Relaxed structures from a DFT study of interstitial H near the interface of SiO2 on the polar faces of 4H-SiC (model 3)

They can include metastable forms and reference structures, such as a clean host or a free molecule. Learned potentials proposed many of the starting structures, and made any amorphous part.

A periodic cell (C182H17O124Si238, net moment 1 μB), relaxed in HSE06:
561
Lattice="10.6704 11.089 0 -11.524 11.089 0 -0.2774 0.1456 26.3739" pbc="T T T"
Si -1.279 1.305 0.331
C 7.576 11.872 0.526
C -0.938 3.115 0.619
C 4.131 4.5 0.602
C 3.272 7.495 0.598
C 3.685 15.571 0.625
C 2.851 18.557 0.59
C 1.96 2.184 0.735
C -5.587 9.625 0.687
C 5.504 9.67 0.67
C -11.467 11.123 0.68
C -3.494 11.865 0.691
C -6.494 12.611 0.702
C 4.599 12.621 0.729
C -1.393 14.096 0.746
C 6.707 14.841 0.682
C -4.377 14.852 0.671
C 1.165 5.227 0.762
C -1.803 5.973 0.801
C -4.788 6.697 0.782
C 6.319 6.721 0.759
C 0.336 8.173 0.807
C -2.58 8.971 0.818
C 8.522 8.966 0.813
C -8.692 10.41 0.799
C 2.408 10.416 0.846
C -0.391 11.142 0.765
C 1.53 13.271 0.771
C 0.725 16.306 0.76
C -2.224 17.052 0.809
C -0.097 19.261 0.805
Si -7.807 13.842 1.233
Si 0.734 3.5 1.344
Si -2.252 4.243 1.329
Si 2.875 5.748 1.271
Si -6.088 7.926 1.317
Si 5.017 7.958 1.29
Si 7.195 10.199 1.321
Si -6.913 10.877 1.271
Si 4.184 10.894 1.301
Si -1.754 12.349 1.289
Si -4.786 13.114 1.312
Si 6.327 13.105 1.297
Si 3.285 13.836 1.267
Si -2.671 15.328 1.332
Si -5.666 16.075 1.296
Si 5.416 16.058 1.316
Si 2.436 16.821 1.279
Si -0.103 6.456 1.38
Si -3.072 7.202 1.36
Si 2.029 8.664 1.388
Si -0.868 9.444 1.419
Si -3.921 10.17 1.375
Si 0.298 14.584 1.356
Si -0.531 17.545 1.381
Si -3.49 18.291 1.364
Si 1.603 19.746 1.362
Si -1.299 20.546 1.41
Si -9.917 11.64 1.595
Si 1.195 11.633 1.638
H 9.315 12.371 2.337
C 0.748 3.493 3.236
C -2.242 4.231 3.223
C 2.89 5.733 3.181
C -3.081 7.214 3.242
C -6.089 7.935 3.209
C 5.013 7.949 3.191
C -3.93 10.156 3.245
C 7.181 10.172 3.214
C -6.929 10.884 3.189
C 4.17 10.889 3.21
C -1.795 12.362 3.21
C -4.796 13.111 3.2
C 6.317 13.104 3.196
C 3.295 13.848 3.185
C -7.8 13.852 3.16
C 0.32 14.587 3.244
C -2.668 15.324 3.224
C -5.66 16.071 3.188
C 5.432 16.062 3.204
C 2.458 16.817 3.188
C -3.505 18.304 3.242
C -0.097 6.456 3.261
C 2.041 8.667 3.271
C -0.92 9.424 3.293
C -0.523 17.55 3.261
C 1.615 19.759 3.253
C -1.347 20.527 3.288
C -9.913 11.635 3.394
C 1.188 11.631 3.426
C 9.302 12.379 3.424
Si 2.463 4.004 3.827
Si -3.521 5.473 3.842
Si 4.59 6.22 3.826
Si 6.727 8.44 3.837
Si -5.224 11.385 3.842
Si 5.884 11.385 3.844
Si -3.085 13.597 3.841
Si -6.086 14.347 3.814
Si 5.014 14.337 3.822
Si 2.031 15.09 3.84
Si -3.946 16.564 3.841
Si 4.156 17.299 3.839
Si -0.531 4.733 3.866
Si 1.613 6.944 3.874
Si -1.371 7.694 3.886
Si -4.375 8.428 3.855
Si -7.355 9.168 3.86
Si 3.746 9.17 3.864
Si -2.218 10.65 3.879
Si 8.875 10.634 3.919
Si -8.179 12.136 3.873
Si 2.918 12.135 3.898
Si -0.117 12.882 3.916
Si 7.995 13.618 3.894
Si -0.959 15.826 3.868
Si 1.186 18.036 3.872
Si -1.795 18.79 3.881
Si 0.343 20.98 3.942
Si 0.341 1.801 3.957
Si 0.768 9.885 3.954
C 2.465 4.003 5.731
C -3.518 5.476 5.738
C 4.591 6.219 5.723
C -4.376 8.427 5.746
C 6.723 8.433 5.735
C -5.222 11.382 5.736
C 5.88 11.382 5.741
C -3.086 13.601 5.737
C -6.08 14.346 5.714
C 5.018 14.341 5.722
C 2.036 15.09 5.74
C -3.945 16.565 5.734
C 4.161 17.303 5.733
C 0.338 1.791 5.821
C -0.523 4.737 5.761
C 1.613 6.951 5.765
C -1.376 7.694 5.774
C -7.356 9.173 5.755
C 3.742 9.173 5.757
C 0.762 9.9 5.824
C -2.228 10.646 5.768
C 8.868 10.637 5.796
C -8.192 12.133 5.764
C 2.904 12.133 5.779
C -0.106 12.877 5.792
C 8.002 13.612 5.775
C -0.95 15.83 5.759
C 1.188 18.043 5.764
C -1.8 18.786 5.771
C 0.337 20.993 5.818
Si -4.8 13.111 6.346
Si -5.656 16.073 6.345
Si 0.766 3.519 6.399
Si -2.232 4.249 6.373
Si 2.892 5.722 6.372
Si -0.093 6.464 6.391
Si -3.088 7.2 6.37
Si -6.082 7.935 6.372
Si 5.018 7.937 6.367
Si 2.044 8.669 6.411
Si -0.953 9.414 6.416
Si -3.94 10.148 6.37
Si 7.155 10.145 6.382
Si -6.923 10.893 6.379
Si 4.176 10.893 6.383
Si -9.903 11.64 6.417
Si 1.185 11.642 6.408
Si -1.811 12.373 6.385
Si 9.29 12.374 6.397
Si 6.294 13.11 6.364
Si -7.78 13.862 6.363
Si 3.316 13.862 6.372
Si 0.332 14.603 6.389
Si -2.659 15.332 6.357
Si 5.441 16.07 6.35
Si 2.462 16.811 6.378
Si -0.519 17.555 6.388
Si -3.514 18.292 6.362
Si 1.617 19.76 6.41
Si -1.375 20.501 6.423
C -2.222 4.252 8.248
C -4.802 13.107 8.227
C 6.292 13.106 8.241
C -7.788 13.861 8.245
C -2.65 15.337 8.236
C -5.66 16.074 8.23
C 5.438 16.073 8.235
C -3.507 18.293 8.245
C 0.767 3.518 8.282
C 2.886 5.725 8.262
C -0.087 6.476 8.279
C -3.081 7.203 8.252
C -6.086 7.933 8.259
C 5.013 7.933 8.255
C 2.038 8.675 8.297
C -0.951 9.42 8.304
C -3.939 10.14 8.256
C 7.157 10.139 8.264
C -6.932 10.891 8.261
C 4.165 10.891 8.264
C -9.912 11.641 8.306
C 1.179 11.644 8.299
C -1.807 12.369 8.258
C 9.294 12.369 8.268
C 3.308 13.861 8.251
C 0.337 14.603 8.275
C 2.458 16.814 8.266
C -0.513 17.565 8.277
C 1.612 19.764 8.299
C -1.373 20.507 8.309
Si -3.939 3.753 8.836
Si -4.366 14.842 8.828
Si -0.103 0.057 8.935
Si 2.045 2.283 8.921
Si -0.947 3.005 8.879
Si 4.155 4.489 8.882
Si 1.184 5.242 8.914
Si -1.794 5.982 8.884
Si -4.787 6.712 8.865
Si 6.311 6.712 8.861
Si 3.31 7.438 8.918
Si 0.332 8.197 8.945
Si -2.653 8.916 8.919
Si -5.65 9.657 8.882
Si 5.445 9.656 8.883
Si -8.634 10.4 8.92
Si 2.459 10.402 8.914
Si -0.534 11.147 8.93
Si -3.514 11.871 8.858
Si 7.584 11.87 8.865
Si -6.519 12.625 8.867
Si 4.576 12.624 8.873
Si 1.616 13.372 8.919
Si -1.376 14.092 8.872
Si 3.727 15.578 8.887
Si 0.756 16.329 8.912
Si -2.222 17.069 8.876
Si 2.882 18.527 8.922
Si -0.092 19.284 8.948
Si -3.077 20.003 8.92
C -3.934 3.756 10.696
C -4.778 6.716 10.741
C -3.521 11.858 10.728
C 7.578 11.858 10.732
C -6.53 12.625 10.749
C -1.374 14.082 10.748
C -4.361 14.844 10.69
C -5.204 17.805 10.736
C -0.112 0.067 10.842
C -0.947 2.994 10.754
C 4.145 4.49 10.774
C 1.177 5.245 10.81
C -1.777 5.986 10.765
C 3.3 7.434 10.825
C -2.641 8.905 10.831
C -5.653 9.651 10.765
C 5.442 9.65 10.764
C -8.639 10.407 10.812
C 2.454 10.407 10.805
C -0.541 11.156 10.838
C 4.565 12.624 10.753
C -9.477 13.38 10.826
C 1.619 13.38 10.824
C 3.718 15.579 10.778
C 0.75 16.333 10.809
C -2.203 17.074 10.758
C 2.873 18.523 10.83
C -3.066 19.993 10.829
C 0.338 8.212 10.863
C -0.087 19.3 10.866
Si -2.215 4.249 11.305
Si -5.223 4.987 11.298
Si -4.802 13.111 11.272
Si 6.295 13.111 11.274
Si -2.642 15.337 11.299
Si -5.649 16.076 11.292
Si 0.74 3.52 11.408
Si -3.074 7.16 11.432
Si -6.073 7.92 11.384
Si 5.024 7.92 11.379
Si -3.942 10.14 11.381
Si 7.155 10.138 11.377
Si -6.922 10.894 11.389
Si 4.169 10.892 11.383
Si -9.915 11.651 11.436
Si 1.179 11.651 11.432
Si -1.858 12.384 11.421
Si 9.241 12.384 11.424
Si 0.312 14.608 11.406
Si -3.5 18.248 11.428
Si 2.872 5.705 11.468
Si -0.085 6.481 11.461
Si -9.045 8.699 11.492
Si 2.051 8.699 11.487
Si -0.948 9.44 11.51
Si -7.761 13.87 11.464
Si 3.334 13.87 11.466
Si 2.445 16.793 11.472
Si -0.512 17.57 11.46
Si -1.374 20.528 11.512
C -2.189 4.261 13.125
C -5.242 4.993 13.111
C -4.808 13.091 13.08
C 6.288 13.09 13.081
C -2.615 15.35 13.119
C -5.668 16.083 13.105
C 5.029 7.887 13.249
C 7.141 10.113 13.248
C 0.709 3.528 13.286
C -6.068 7.887 13.256
C -3.956 10.115 13.255
C -6.902 10.891 13.272
C 4.186 10.886 13.262
C -9.916 11.687 13.317
C 1.178 11.686 13.313
C -1.915 12.397 13.345
C 9.183 12.398 13.347
C 0.281 14.616 13.284
C 2.863 5.684 13.424
C -0.062 6.495 13.379
C -3.07 7.111 13.354
C -9.014 8.731 13.426
C 2.083 8.73 13.42
C -7.726 13.878 13.443
C 3.369 13.877 13.443
C 2.436 16.772 13.429
C -0.488 17.585 13.378
C -3.496 18.199 13.351
C -0.942 9.467 13.468
C -1.37 20.557 13.471
Si 5.893 11.423 13.75
Si 0.239 1.806 13.833
Si -2.817 2.662 13.846
Si 4.632 6.147 13.841
Si -4.355 8.356 13.831
Si 6.741 8.356 13.826
Si -5.194 11.43 13.768
Si -0.189 12.893 13.831
Si -3.243 13.752 13.843
Si -0.585 4.769 13.885
Si -3.562 5.27 13.866
Si -8.161 12.12 13.912
Si 2.933 12.119 13.909
Si -5.873 14.398 13.872
Si 5.222 14.395 13.874
Si -1.012 15.858 13.881
Si -3.988 16.359 13.862
Si 4.205 17.234 13.852
Si 2.39 3.922 14.029
Si 1.65 7.006 14.027
Si -1.383 7.691 14.005
Si -7.238 9.168 13.956
Si 3.858 9.165 13.952
Si -2.318 10.667 13.988
Si 8.775 10.669 13.986
Si 1.961 15.01 14.032
Si 1.223 18.094 14.032
Si -1.811 18.779 14.004
Si -10.291 10.003 14.06
Si 0.807 10.002 14.057
C -3.937 3.736 15.087
C -4.361 14.828 15.083
O 0.089 1.884 15.444
O 4.848 5.952 15.45
O 5.998 11.631 15.363
O -5.052 11.661 15.383
O -0.34 12.968 15.441
O -0.892 4.843 15.517
O -6.248 5.941 15.462
H -1.403 7.663 15.486
O -4.385 8.251 15.455
O 6.713 8.254 15.45
O -8.102 11.934 15.534
O 2.991 11.935 15.53
O -1.32 15.933 15.51
H -1.832 18.749 15.486
O -6.859 9.146 15.585
O 4.236 9.137 15.581
O -2.63 10.676 15.622
O 8.447 10.69 15.617
O 2.052 3.646 15.66
O 1.765 7.212 15.663
O -10.089 10.258 15.704
O 1.007 10.256 15.701
O 1.619 14.733 15.662
O 1.339 18.298 15.669
H -3.934 3.729 16.171
H -4.359 14.823 16.168
Si -3.972 11.1 16.446
Si 7.093 11.107 16.424
Si 1.016 2.663 16.505
Si -5.538 8.742 16.477
Si 5.559 8.74 16.474
Si 0.581 13.749 16.506
Si -9.133 11.268 16.585
Si 1.963 11.267 16.582
Si 4.706 6.048 17.043
Si -0.579 4.894 17.102
Si -1.015 15.985 17.096
Si 4.281 17.138 17.056
Si 1.861 6.775 17.217
Si 1.431 17.859 17.225
O -4.79 9.948 17.261
O 6.305 9.947 17.258
O 1.271 12.548 17.32
O -9.821 12.552 17.32
O 7.431 12.326 17.404
O 0.014 3.444 17.504
O 0.59 5.889 17.492
O 3.175 5.895 17.47
O -5.875 7.529 17.488
O 5.229 7.524 17.485
O -3.58 12.262 17.478
O -0.428 14.531 17.498
O 0.16 16.97 17.493
O 2.748 16.982 17.48
O -6.04 15.922 17.738
O -8.4 10.543 17.813
O 2.705 10.539 17.803
O 5.072 15.942 17.775
O -1.756 5.485 18.049
O -2.2 16.594 18.023
O 1.828 7.863 18.412
O 1.389 18.946 18.421
Si 7.154 12.76 18.91
Si -3.914 12.758 18.956
O -4.513 14.254 18.956
O 6.616 14.28 19.008
Si -5.824 15.175 19.149
Si 5.298 15.201 19.19
O -0.571 7.64 19.442
Si -8.541 10.547 19.424
Si 2.585 10.538 19.416
Si -1.91 17.372 19.444
O -1.023 18.746 19.432
Si -1.479 6.282 19.461
O 6.06 11.79 19.621
O -7.08 14.253 19.588
O 4.038 14.284 19.626
Si 0.926 8.219 19.722
O -4.976 11.771 19.689
O 8.569 12.62 19.683
Si 0.477 19.31 19.723
O -9.954 9.832 19.84
O 1.171 9.828 19.844
O -2.536 12.757 19.807
O 3.846 9.632 19.905
O -7.281 9.651 19.924
O -2.936 6.735 19.964
O 2.633 12.039 20.04
O -3.363 17.771 20.006
O -8.501 12.044 20.059
O -5.111 5.249 20.304
O -5.573 16.308 20.263
O -0.749 5.202 20.435
O -1.118 16.282 20.36
O -5.233 7.905 20.477
O 5.873 7.857 20.547
Si -4.334 6.593 20.745
Si -7.702 13.284 20.737
Si 3.404 13.283 20.743
Si -4.771 17.61 20.77
Si -6.329 8.96 21.029
Si 4.79 8.959 21.034
O 1.385 7.618 21.165
Si 5.844 11.727 21.236
O 0.938 18.715 21.171
Si -5.254 11.711 21.295
Si 8.671 12.65 21.288
Si -2.498 12.848 21.413
O -6.521 12.645 21.642
O 4.585 12.642 21.646
O -1.385 2.958 21.739
O -5.524 10.181 21.747
O 5.621 10.192 21.701
O 2.468 14.142 21.736
O -8.616 14.176 21.724
Si -0.728 4.414 21.841
Si -1.182 15.641 21.837
O 9.585 11.458 21.875
O 7.165 12.416 21.864
O -2.149 14.349 21.858
O -7.281 8.133 22.029
O -1.422 11.828 22.042
O -3.949 12.374 21.987
O 2.874 5.739 22.1
O 3.811 8.202 22.062
O 2.372 16.782 22.087
O -3.994 6.427 22.318
Si 2.495 7.304 22.302
O -4.454 17.329 22.336
Si 2.054 18.359 22.291
O 0.251 15.261 22.446
O 0.735 4.277 22.479
Si 2.339 4.303 22.619
Si 1.855 15.344 22.618
O -1.869 16.755 22.776
O -1.635 5.235 22.868
O -2.369 9.71 23.29
O -2.528 20.386 23.276
Si -2.911 5.997 23.422
Si 9.455 10.85 23.356
Si -3.32 16.972 23.419
Si -1.614 11.129 23.477
O 2.014 7.604 23.859
O 1.627 18.656 23.863
O -11.319 11.118 24.089
O -0.143 11.074 24.137
O 2.764 4.197 24.193
O -2.308 7.3 24.151
O 8.244 11.509 24.181
O 2.253 15.261 24.201
Si -2.978 8.723 24.418
O -3.629 15.729 24.377
O -3.201 18.195 24.441
Si -3.461 19.76 24.447
O 6.473 8.894 24.473
O -2.51 12 24.496
O -3.582 5.133 24.585
O -4.573 8.521 24.582
O 6.916 13.624 24.589
O -6.186 15.346 24.601
O -7.071 9.025 24.686
O 3.925 9.128 24.695
O -5.064 10.984 24.666
O 5.627 11.303 24.655
O -4.607 13.406 24.721
O 4.786 15.034 24.666
O 4.073 6.441 24.776
O 3.673 17.419 24.772
Si 7.012 12.086 25.044
Si 3.943 4.857 25.111
Si -7.893 7.669 25.055
Si 3.15 7.749 25.063
Si 3.47 15.841 25.125
Si -5.658 9.584 25.216
Si 5.305 9.791 25.18
Si -3.956 12.042 25.219
Si -4.756 14.917 25.188
Si 6.305 14.973 25.207
Si -10.673 11.473 25.517
Si 0.394 11.495 25.589
O 1.379 1.961 25.708
O -9.325 10.545 25.745
O 0.943 13.061 25.745
O -2.502 9.378 25.809
O 1.737 10.558 25.813
O -2.879 20.376 25.811
H -1.102 3.643 25.966
H 0.833 5.36 26.038
H 6.072 6.873 26.038
H -6.758 12.743 25.978
H 4.305 12.746 26.007
H -1.634 14.267 26.023
H 0.393 16.442 26.037
H -2.054 6.136 26.085
H -5.04 6.836 26.063
H 0.057 8.331 26.084
H -2.475 17.216 26.094
H -0.386 19.418 26.083
